First-principles data

| crystal | space group | theory | shear modulus [GPa] | Young's modulus [GPa] |
|---|---|---|---|---|
| La5RuTe4 | I4/m | r2SCAN+rVV10 | 28 | 72 |
| Ag<sub>6</sub>ZnSn | Pmm2 | r²SCAN | 19 | 53 |
| ScZrTe<sub>4</sub> | P2/m | r2SCAN+D4 | 14 | 35 |
| GdInBr<sub>6</sub> | C2 | r2SCAN+rVV10 | 7 | 18 |